Formula & Space group & Method & Result \\
\hline
ilmenite-type ZnGeO$_{3}$ & R$\bar{3}$, No. 148 & r²SCAN & volume per atom 9.9 Å³/atom \\
Mg5Te4S & I-4m2 & HSE06 & computed minimum direct band gap 3.06 eV \\